First-principles data

Compound & Symmetry & Case & Functional & Remark & Isotropic component of the ⁹¹Zr hyperfine tensor [MHz] \\
\hline
baddeleyite (zirconia) & - & C substitutional on O adjacent to a Nb substitutional on Zr, charge -2, spin 1/2, on the O site with 4 Zr at a mean 2.21 Å, about C1 symmetry, nucleus: Zr with 6 O at 2.08 to 2.30 Å and 1 C at 2.15 Å, 3.3 Å from the atom with the most spin & hybrid DFT (HSE06) & hardly checked against measurements for such a metal; the isotropic part is numerically unsure by about 3 MHz; the isotropic part lacks core polarization & 5.75 \\
HZO & Pc & Ga substitutional on Hf adjacent to a Si substitutional on Hf, polar orthorhombic phase, Hf and Zr in alternate (001) planes, charge 0, spin 1/2, about C1 symmetry, nucleus: Zr with 7 O at 2.04 to 2.33 Å, 3.45 Å from the atom with the most spin & r2SCAN on HSE06 geometries & a lower, rearranged state exists; the isotropic part is numerically unsure by about 3 MHz; the isotropic part lacks core polarization; in a test radical the isotropic part was over 25% off the all-electron value & 4.16 \\